Calculated properties

An O atom (bonded to 2 In, 1 Ga and 1 Zn; 3.97 Å from the defect) at interstitial H (charge -1; as a hydroxyl; nearest metals Ga at 2.5 Å, Zn at 2.5 Å, Ga at 2.9 Å, Zn at 2.9 Å and Zn at 3.2 Å) in reduced-density amorphous InGaZnO₄ (ρ = 4.75 g cm⁻³) was studied in r²SCAN (remark: not checked against measurements; a learned potential made the glass; metals trap two of the electrons, and in HSE06 such forms are almost never as stable as charge +1; includes a lasting rearrangement of the glass; without the cell's charged background, about 0.2 eV higher per unit of positive charge; with the core hole its sign may differ), where its O 1s BE shift (initial state only) vs. mean O BE of the defect-free film equals -0.20 eV and its initial-state ΔBE(O 1s) vs. the same atom without the defect equals 0.05 eV.